DFT results

Task: estimate the DFT-r2SCAN result for Ni5AgCu4Al2 (Cm).
Answer: ⟨d_NN⟩ (Al site, 14-fold coordination) 2.657 Å